At the DFT (r2SCAN) level, Al on Si's site next to interstitial F in 4H-SiC [P63mc] (4H polytype, charge 0, on the Si site with 4 C at 1.88 to 1.89 Å) shows a Bader atomic charge at a single C site (distance to defect centre: 2.0 Å) of -2.77 e, a q$_{Bader}$(C) averaged over 2 atoms 2.2 Å from the defect center of -2.80 e, a Bader atomic charge at a single C site (distance to defect centre: 2.3 Å) of -1.52 e, a Bader atomic charge at a single Si site (distance to defect centre: 2.9 Å) of 2.74 e, a q$_{Bader}$(Si) averaged over 2 atoms 3.1 Å from the defect center of 2.75 e and a q$_{Bader}$(Si) averaged over 2 atoms 3.2 Å from the defect center of 2.75 e.
According to r2SCAN on r2SCAN+rVV10 geometries, a C atom (bonded to 3 H and N; C-N 1.49 Å; one of 6 alike) of intact adsorbed Ti(NMe2)4 on β-Si$_{3}$N$_{4}$ (0001) surface without adsorbates (coverage 0.67 × 10¹⁴ cm⁻²) (remark: the surface is metastable, as it has a lower form; at best metastable, as a reacted form is lower) has an initial-state Bader charge of C (no core hole) of 0.14 e, a final-state partial charge on C from Bader analysis, including the charge of the core hole of -0.87 e, a Bader electron gain ΔN of the adsorbate in response to core ionization (overestimates the transferred charge) of 0.19 and a spread of the C 1s initial-state shifts across like atoms (highest minus lowest) of 0.70 eV.
According to DFT (r2SCAN), Ti$_{2}$AlC [P6$_{3}$/mmc, #194] (hexagonal MAX phase) has a q$_{Bader}$(C), 6-fold Ti-coordinated site of -2.04 e, a q$_{Bader}$(Ti), 3-fold C-coordinated site of 1.42 e and a Bader net atomic charge on Al with 6 Ti and 6 Al nearest neighbours of -0.80 e.
According to r2SCAN on r2SCAN+rVV10 geometries, a C atom (in a molecule with no bond to the surface; bonded to 3 H and C) of intact adsorbed (1,3-cyclohexadiene)(methylcyclopentadienyl)iridium on SiO$_{2}$(101) (α-cristobalite, single SiOH: 4.9 nm⁻²) (coverage 0.61 × 10¹⁴ cm⁻²) has an initial-state Bader charge of C (no core hole) of 0.02 e, a final-state partial charge on C from Bader analysis, including the charge of the core hole of -1.12 e and a Bader electron gain ΔN of the adsorbate in response to core ionization (overestimates the transferred charge) of 0.04.
At the r2SCAN on r2SCAN+rVV10 geometries level, a C atom (in CO; bonded to O, and to 3 Pd of the surface) of reacted Mo(CO)6 (split into C5MoO5 (on Pd) and CO (on Pd)) on bare Pd(111) (coverage 0.95 per nm²) (remark: other products may be lower) shows an initial-state Bader charge of C (no core hole) of 0.90 e, a final-state partial charge on C from Bader analysis, including the charge of the core hole of 0.19 e and a Bader electron gain ΔN of the adsorbate in response to core ionization (overestimates the transferred charge) of 1.16.
According to r2SCAN on r2SCAN+rVV10 geometries, a C atom (bonded to 3 H and Si; C-Si 1.86 Å) of intact adsorbed SiMe3(NMe2) on bare (111) slab of bixbyite-phase In$_{2}$O$_{3}$ (coverage 0.56 × 10¹⁴ cm⁻²) has an initial-state Bader charge of C (no core hole) of -0.83 e, a final-state partial charge on C from Bader analysis, including the charge of the core hole of -1.45 e and a Bader electron gain ΔN of the adsorbate in response to core ionization (overestimates the transferred charge) of 0.12.
At the r2SCAN on r2SCAN+rVV10 geometries level, a C atom (in C8H13Pt; bonded to 3 H and Pt; C-Pt 2.02 Å) of the adsorbed product of the step Pt(MeCp)Me3 → Pt(MeCp)Me2* + Me* on adsorbate-free Rh (111) facet (coverage 1.01 × 10¹⁴ cm⁻²) (remark: the product may have lower forms) shows an initial-state Bader charge of C (no core hole) of -0.17 e, a final-state partial charge on C from Bader analysis, including the charge of the core hole of -1.04 e and a Bader electron gain ΔN of the adsorbate in response to core ionization (overestimates the transferred charge) of 0.67.
According to r2SCAN on r2SCAN+rVV10 geometries, a C atom (in C13H17HfO; bonded to H, 2 C and Hf; one of 8 alike) of reacted Hf(MeCp)2Me(OMe) (split into C13H17ClHfO (with Cl from the slab, with no bond to the surface) and CH3 (on Si)) on Cl-terminated Si(100)-(2×1) (one Cl per dimer atom) (coverage 0.42 × 10¹⁴ cm⁻²) (remark: other products may be lower) has an initial-state Bader charge of C (no core hole) of -0.15 e, a final-state partial charge on C from Bader analysis, including the charge of the core hole of -1.29 e, a Bader electron gain ΔN of the adsorbate in response to core ionization (overestimates the transferred charge) of 0.10 and a spread of the C 1s initial-state shifts across like atoms (highest minus lowest) of 0.26 eV.
At the r2SCAN on r2SCAN+rVV10 geometries level, a C atom (in C9H16HfN2; bonded to H, 2 C and Hf; one of 5 alike) of the adsorbed product of the step O-Hf(C5H5)(NMe2)2* + O → O-Hf(C5H5)(NMe2)(NMeCH2)* + OH (earlier: HfCp(NMe2)3 binds at O-H and loses NMe2 as HNMe2) on hydroxylated m-HfO$_{2}$($\bar{1}$11) with terminal and bridging OH coverages of 2.3 and 2.3 nm⁻² (coverage 0.76 × 10¹⁴ cm⁻²) (remark: the product may have lower forms) shows an initial-state Bader charge of C (no core hole) of -0.20 e, a final-state partial charge on C from Bader analysis, including the charge of the core hole of -1.29 e, a Bader electron gain ΔN of the adsorbate in response to core ionization (overestimates the transferred charge) of 0.18 and a spread of the C 1s initial-state shifts across like atoms (highest minus lowest) of 0.11 eV.
At the DFT (r2SCAN) level, a carbon substitutional on phosphorus next to a sulfur substitutional on phosphorus in indium(III) phosphide (InP) (charge 0, atom: C with 4 In at 2.21 to 2.24 Å, part of the defect) shows a ground-state partial charge on carbon from Bader analysis of -1.15 e.
At the r2SCAN on r2SCAN+rVV10 geometries level, a C atom (bonded to N and 3 C) of intact adsorbed tBuNH2 on adsorbate-free Cu (111) facet (coverage 1.14 × 10¹⁴ cm⁻²) (remark: the hole is probably overscreened in this small cell) shows a final-state partial charge on C from Bader analysis, including the charge of the core hole of -0.72 e and a Bader electron gain ΔN of the adsorbate in response to core ionization (overestimates the transferred charge) of 0.36.
According to r2SCAN on r2SCAN+rVV10 geometries, a C atom (in C3H10NOSn; bonded to 3 H and Sn) of the adsorbed product of the step O-SnMe(NMe2)2* + H2O → O-SnMe(NMe2)(OH)* + HNMe2 (earlier: SnMe(NMe2)3 binds at O-H and loses NMe2 as HNMe2) on hydroxylated (0001) surface of wurtzite ZnO with 5.6 bridging OH groups per nm² (coverage 0.92 × 10¹⁴ cm⁻²) (remark: the slab has an unscreened polarization field; the product may have lower forms) has an initial-state Bader charge of C (no core hole) of -0.41 e, a final-state partial charge on C from Bader analysis, including the charge of the core hole of -1.22 e and a Bader electron gain ΔN of the adsorbate in response to core ionization (overestimates the transferred charge) of 0.26.
According to r2SCAN on r2SCAN+rVV10 geometries, a C atom (bonded to 2 H, O and C) of intact adsorbed EtOH on bare Si0.5Ge0.5(100), with buckled dimers (p(2×2)) (coverage 0.82 per nm²) (remark: one random arrangement of the alloy; less sure, as electrons probably drifted into a level that the hole pulls down) has a final-state partial charge on C from Bader analysis, including the charge of the core hole of -0.67 e and a Bader electron gain ΔN of the adsorbate in response to core ionization (overestimates the transferred charge) of 0.25.
At the r2SCAN on r2SCAN+rVV10 geometries level, a C atom (bonded to H, 2 C and Zr; one of 5 alike) of intact adsorbed ZrCp(NMe2)3 on pristine NiSi(010) in the Pnma setting with b as the smallest lattice parameter (coverage 0.44 × 10¹⁴ cm⁻²) (remark: the thin slab distorts; the surface is metastable, as it has a lower form; partly dissociated, with a bond stretched by over 18%) shows an initial-state Bader charge of C (no core hole) of -0.10 e and a spread of the C 1s initial-state shifts across like atoms (highest minus lowest) of 0.09 eV.
At the r2SCAN on r2SCAN+rVV10 geometries level, a C atom (bonded to 2 H, C and Ru) of intact adsorbed RuCpEt(CO)2 on bare TiN(100) (coverage 0.86 per nm²) shows an initial-state Bader charge of C (no core hole) of -0.12 e, a final-state partial charge on C from Bader analysis, including the charge of the core hole of -1.02 e and a Bader electron gain ΔN of the adsorbate in response to core ionization (overestimates the transferred charge) of 0.65.
According to r2SCAN on r2SCAN+rVV10 geometries, a C atom (in C6H14N; bonded to 3 H and C; one of 4 alike) of the adsorbed product of the step SiH3* → SiH2* + H* (earlier: SiH3(NiPr2) dissociates at its bond to NiPr2) on clean (101)-oriented anatase-type TiO$_{2}$ surface (coverage 0.86 × 10¹⁴ cm⁻²) (remark: the product may have lower forms) has an initial-state Bader charge of C (no core hole) of 0.05 e, a final-state partial charge on C from Bader analysis, including the charge of the core hole of -1.11 e, a Bader electron gain ΔN of the adsorbate in response to core ionization (overestimates the transferred charge) of 0.21 and a spread of the C 1s initial-state shifts across like atoms (highest minus lowest) of 0.50 eV.
At the r2SCAN on r2SCAN+rVV10 geometries level, a C atom (in C7H11HfN; bonded to 3 H and N; one of 2 alike) of the adsorbed product of the step O-H* + O-Hf(C5H5)(NMe2)2* → (O)2Hf(C5H5)(NMe2)* + HNMe2 (earlier: HfCp(NMe2)3 binds at O-H and loses NMe2 as HNMe2) on monoclinic ZrO$_{2}$(001) hydroxylated to 7.5 bridged OH groups/nm² (coverage 0.93 × 10¹⁴ cm⁻²) (remark: the product may have lower forms) shows an initial-state Bader charge of C (no core hole) of 0.32 e, a final-state partial charge on C from Bader analysis, including the charge of the core hole of -0.80 e, a Bader electron gain ΔN of the adsorbate in response to core ionization (overestimates the transferred charge) of 0.17 and a spread of the C 1s initial-state shifts across like atoms (highest minus lowest) of 0.20 eV.
According to r2SCAN on r2SCAN+rVV10 geometries, a C atom (in CH3; bonded to 3 H, and to Cu of the surface) of reacted Hf(MeCp)2Me(OMe) (split into C13H17HfO (on O) and CH3 (on Cu)) on clean Cu$_{2}$O(111) (coverage 0.81 × 10¹⁴ cm⁻²) (remark: another termination may be more stable; the surface is metastable, as it has a lower form; includes a rearrangement of the slab; other products may be lower) has an initial-state Bader charge of C (no core hole) of -0.26 e, a final-state partial charge on C from Bader analysis, including the charge of the core hole of -1.14 e and a Bader electron gain ΔN of the adsorbate in response to core ionization (overestimates the transferred charge) of 0.41.
According to r2SCAN on r2SCAN+rVV10 geometries, a C atom (in C2H6N; bonded to 3 H and N; C-N 1.45 Å) of reacted ZrCp(NMe2)3 (split into C9H17N2Zr (on Al and N) and C2H6N (on Al)) on clean AlN(10$\bar{1}$0) (coverage 0.59 × 10¹⁴ cm⁻²) (remark: other products may be lower) has an initial-state Bader charge of C (no core hole) of 0.36 e, a final-state partial charge on C from Bader analysis, including the charge of the core hole of -0.76 e and a Bader electron gain ΔN of the adsorbate in response to core ionization (overestimates the transferred charge) of 0.14.
At the r2SCAN on r2SCAN+rVV10 geometries level, a C atom (bonded to 3 H and N) of intact adsorbed MeNH2 on Ru(0001), with a full layer of H in fcc hollows (coverage 0.99 per nm²) shows an initial-state Bader charge of C (no core hole) of 0.34 e, a final-state partial charge on C from Bader analysis, including the charge of the core hole of -0.80 e and a Bader electron gain ΔN of the adsorbate in response to core ionization (overestimates the transferred charge) of 0.33.
At the r2SCAN on r2SCAN+rVV10 geometries level, a C atom (in C2H5N; bonded to 2 H and N, and to 2 W of the surface) of the adsorbed product of the step NMe2* → MeN=CH2* + H* (earlier: NMe2 is adsorbed alone) on bare W(110) (coverage 0.88 per nm²) (remark: the product may have lower forms) shows an initial-state Bader charge of C (no core hole) of -0.19 e, a final-state partial charge on C from Bader analysis, including the charge of the core hole of -0.91 e and a Bader electron gain ΔN of the adsorbate in response to core ionization (overestimates the transferred charge) of 0.68.
According to r2SCAN on r2SCAN+rVV10 geometries, a C atom (in C5H16NSi, which has no bond to the surface; bonded to 3 H and N; C-N 1.49 Å) of reacted SiMe3(NMe2) (turned into C5H16NSi (with H from the slab, with no bond to the surface)) on amorphous Ta$_{2}$O$_{5}$ surface with OH at an areal density of 4.7 nm⁻² (coverage 0.79 × 10¹⁴ cm⁻²) (remark: one small patch, and a learned potential made the glass; the surface is metastable, as it has a lower form; other products may be lower) has an initial-state Bader charge of C (no core hole) of 0.24 e, a final-state partial charge on C from Bader analysis, including the charge of the core hole of -0.81 e and a Bader electron gain ΔN of the adsorbate in response to core ionization (overestimates the transferred charge) of 0.08.
At the r2SCAN on r2SCAN+rVV10 geometries level, a C atom (bonded to H, 2 C and Ru; one of 4 alike) of intact adsorbed tricarbonyl(1,3-cyclohexadiene)ruthenium on p(2×1)-O/Mo(110) (0.5 ML, threefold hollow) (coverage 0.89 × 10¹⁴ cm⁻²) (remark: a bond of the surface opens) shows an initial-state Bader charge of C (no core hole) of -0.09 e and a spread of the C 1s initial-state shifts across like atoms (highest minus lowest) of 0.10 eV.
According to r2SCAN on r2SCAN+rVV10 geometries, a C atom (in C5O5W; bonded to O and W; one of 2 alike) of reacted W(CO)6 (split into C5O5W (on Ta) and CO (on Ta)) on adsorbate-free Ta (110) facet (coverage 0.81 × 10¹⁴ cm⁻²) (remark: other products may be lower) has an initial-state Bader charge of C (no core hole) of 0.85 e, a final-state partial charge on C from Bader analysis, including the charge of the core hole of 0.20 e, a Bader electron gain ΔN of the adsorbate in response to core ionization (overestimates the transferred charge) of 0.93 and a spread of the C 1s initial-state shifts across like atoms (highest minus lowest) of 0.18 eV.
According to DFT (r2SCAN), a C atom (bonded to 5 Ti at 2.04 to 2.10 Å; 2.1 Å from the defect's centre; 1.9 Å into the electrode from the electrode's outer plane) at a Ti vacancy (in the electrode's outer plane) in a stack of amorphous HfO2 between Ti3AlC(001) electrodes (remark: one small model of the interface; the stack's own moments are left out) has a ground-state atoms-in-molecules (AIM) charge on C of -2.08 e.
According to r2SCAN on r2SCAN+rVV10 geometries, a C atom (in C2H6Ga; bonded to 3 H and Ga; one of 2 alike) of the adsorbed product of the step GaMe3 → GaMe2* + Me* on adsorbate-free Pt (111) facet (coverage 0.94 × 10¹⁴ cm⁻²) (remark: the program warned about the relaxation's electronic state; the product may have lower forms) has an initial-state Bader charge of C (no core hole) of -0.42 e, a final-state partial charge on C from Bader analysis, including the charge of the core hole of -1.23 e, a Bader electron gain ΔN of the adsorbate in response to core ionization (overestimates the transferred charge) of 0.51 and a spread of the C 1s initial-state shifts across like atoms (highest minus lowest) of 0.05 eV.
At the r2SCAN on r2SCAN+rVV10 geometries level, a C atom (bonded to 3 H and Pt; one of 3 alike) of intact adsorbed Pt(MeCp)Me3 on amorphous InGaZnO$_{4}$ surface with OH at an areal density of 6.9 nm⁻² (coverage 0.86 × 10¹⁴ cm⁻²) (remark: one small patch, and a learned potential made the glass; the surface is metastable, as it has a lower form; partly dissociated, with a bond stretched by over 18%; a bond of the surface opens) shows an initial-state Bader charge of C (no core hole) of -0.06 e, a final-state partial charge on C from Bader analysis, including the charge of the core hole of -1.02 e, a Bader electron gain ΔN of the adsorbate in response to core ionization (overestimates the transferred charge) of 0.21 and a spread of the C 1s initial-state shifts across like atoms (highest minus lowest) of 0.18 eV.
According to r2SCAN on r2SCAN+rVV10 geometries, a C atom (bonded to 3 H and N; one of 3 alike) of intact adsorbed NMe3 on bare, distorted (100) surface of cubic TaN (coverage 0.65 × 10¹⁴ cm⁻²) (remark: the thin slab distorts; the surface is metastable, as it has a lower form) has an initial-state Bader charge of C (no core hole) of 0.28 e and a spread of the C 1s initial-state shifts across like atoms (highest minus lowest) of 0.10 eV.
At the r2SCAN on r2SCAN+rVV10 geometries level, a C atom (in C3CoO3; bonded to O and Co, and to Ti of the surface; one of 2 alike) of reacted Co(CO)3(NO) (split into C3CoO3 (on Si and Ti), N (on Si and Ti) and O (on Si and Ti)) on bare C54-TiSi2(001) (coverage 0.64 per nm²) (remark: the thin slab distorts; the surface is metastable, as it has a lower form; other products may be lower) shows an initial-state Bader charge of C (no core hole) of 0.84 e, a final-state partial charge on C from Bader analysis, including the charge of the core hole of 0.18 e, a Bader electron gain ΔN of the adsorbate in response to core ionization (overestimates the transferred charge) of 0.93 and a spread of the C 1s initial-state shifts across like atoms (highest minus lowest) of 0.15 eV.
According to r2SCAN on r2SCAN+rVV10 geometries, a C atom (in C2H6Ga; bonded to 3 H and Ga; one of 2 alike) of the adsorbed product of the step GaMe3 → GaMe2* + Me* on bare Co(0001) (coverage 1.19 per nm²) (remark: the product may have lower forms) has an initial-state Bader charge of C (no core hole) of -0.44 e, a final-state partial charge on C from Bader analysis, including the charge of the core hole of -1.20 e and a Bader electron gain ΔN of the adsorbate in response to core ionization (overestimates the transferred charge) of 0.63.
According to r2SCAN on r2SCAN+rVV10 geometries, a C atom (in C5H7O2; bonded to H and 2 C) of reacted acetylacetone (enol) (split into C5H7O2 (on Ga) and H (on O)) on hydroxylated β-Ga$_{2}$O$_{3}$(010) (5.8 terminal OH/nm², 5.8 bridging OH/nm²) (coverage 0.73 × 10¹⁴ cm⁻²) (remark: other products may be lower) has an initial-state Bader charge of C (no core hole) of -0.08 e, a final-state partial charge on C from Bader analysis, including the charge of the core hole of -1.23 e and a Bader electron gain ΔN of the adsorbate in response to core ionization (overestimates the transferred charge) of 0.15.
According to r2SCAN on r2SCAN+rVV10 geometries, a C atom (in C4H10AlO; bonded to H, O and 2 C) of the adsorbed product of the step O-H* + AlMe2(OiPr) → O-AlMe(OiPr)* + CH4 on chlorinated α-Al2O3(0001), with 5.1 terminal Cl and 5.1 bridging OH per nm² (coverage 0.73 per nm²) (remark: the product may have lower forms) has an initial-state Bader charge of C (no core hole) of 0.42 e, a final-state partial charge on C from Bader analysis, including the charge of the core hole of -0.60 e and a Bader electron gain ΔN of the adsorbate in response to core ionization (overestimates the transferred charge) of 0.14.